r2SCAN run on Na₂O₁₅P₃SbTi₂ in P-1, #2 finished: net magnetic moment μ = 0.00 μB per atom
r2SCAN+U run on CuO₄Tc in I4₁/a, #88 finished: net magnetic moment μ = 0.00 μB per atom
r2SCAN run on SSe₇Zn₈ in F-43m, #216 finished: net magnetic moment μ = 0.00 μB per atom
r2SCAN+rVV10 run on K2Br in P63/mmc finished: net magnetic moment μ = 0.00 μB per atom
r2SCAN+rVV10 run on Al₄Cd₂Cr₆Te₁₅ in P31m, #157 (remark: the magnetic order is undecided) finished: net magnetic moment μ = 0.81 μB per atom
r2SCANh run on In₁₅IrMo₈O₄₈ in Fmm2, #42 finished: net magnetic moment μ = 0.00 μB per atom
r2SCAN run on Co₂PdPt₂ in Cmmm, #65 finished: net magnetic moment μ = 1.05 μB per atom
r2SCAN run on Al₇Ni₆Ru₂Si₂ in P-3m1, #164 finished: net magnetic moment μ = 0.00 μB per atom
r2SCAN run on Al₅C₃N in P6₃mc, #186 finished: net magnetic moment μ = 0.00 μB per atom
r2SCAN+rVV10 run on AsCdRb in P4/nmm, #129 finished: net magnetic moment μ = 0.00 μB per atom
r2SCAN run on C₆Nb₅Zr in C2/m, #12 finished: net magnetic moment μ = 0.00 μB per atom
r2SCAN run on NSb₃Zr₅ in P6₃/mcm, #193 finished: net magnetic moment μ = 0.00 μB per atom
r2SCAN+rVV10 run on PdPt₃S₄Sn₄ in Pca2₁, #29 finished: net magnetic moment μ = 0.00 μB per atom
r2SCAN+rVV10 run on CsScTe₂ in P6₃/mmc, #194 finished: net magnetic moment μ = 0.00 μB per atom
HSE06 run on wurtzite aluminum nitride in P6₃mc, #186 finished: net magnetic moment μ = 0.00 μB per atom
r2SCAN run on Mo₂N₇Ti₅ in P-3m1, #164 finished: net magnetic moment μ = 0.00 μB per atom
r2SCAN run on BaO₅SrTc in Pnma, #62 (remark: the magnetic order is undecided) finished: net magnetic moment μ = 0.00 μB per atom
r2SCAN+rVV10 run on O₉Y₄ in C2/m, #12 finished: net magnetic moment μ = 0.00 μB per atom
r2SCAN+U run on CuMo₇O₄₈Ta₁₆ in C2/m, #12 (remark: the magnetic order is undecided) finished: net magnetic moment μ = 0.00 μB per atom
r2SCAN run on rock salt yttrium monotelluride in Fm-3m, #225 finished: net magnetic moment μ = 0.00 μB per atom
r2SCAN run on As₂Au₂CaNa in P-3m1, #164 finished: net magnetic moment μ = 0.00 μB per atom
r2SCAN run on Au₂Gd₄O₉ in Pbcn, #60 finished: net magnetic moment μ = 0.00 μB per atom
HSEsol run on SnGe6Si in I-42m finished: net magnetic moment μ = 0.00 μB per atom
r2SCAN+rVV10 run on B₂CaRh₂ in Fddd, #70 finished: net magnetic moment μ = 0.00 μB per atom